At the r²SCAN level, Co8W3Ti in P-4m2, #115 shows an E_f of 0.02 eV atom⁻¹.
According to SevenNet-0 (machine-learned potential), ZrPbLa2O6 in R3, #146 (remark: without LO-TO splitting) has a highest Γ-point phonon frequency of 580 cm-1.
At the r²SCAN level, HfSrGe2O6 in F-43m, #216 shows a mean atomic volume of 12.1 Å3/atom.
According to HSE06, GaAl4N2As3 in I-4m2 has a wavenumber of the lowest-lying optical phonon at the Brillouin zone centre (negative if imaginary) of 69.66 cm-1.
At the r²SCAN level, WMoTa2Si2C6 in Cm, #8 shows a DOS near E_F (about ±0.4 eV) of 0.386 states/eV per atom.
At the DD-r2SCANH level, RbCN in Pmmn (on the lattice of KCN) shows a computed min. direct gap of 9.727 eV.
At the PBEsol level, ScRhIn5 in P4/mmm shows a wavenumber of the lowest-lying optical phonon at the Brillouin zone centre (negative if imaginary) of 78.17 cm-1.
At the LDA level, Fe3Ta in Pm-3m, #221 shows a DOS near E_F (about ±0.2 eV) of 1.107 states/eV per atom, a Fermi-surface average of v_F of 3.417 10⁵ m/s, an electron spin polarization in an energy window around E_F of -37.54 %, a Hill-averaged shear modulus G_H of 104.8 GPa, an E_VRH of 279.7 GPa and a C11 of 355.7 GPa.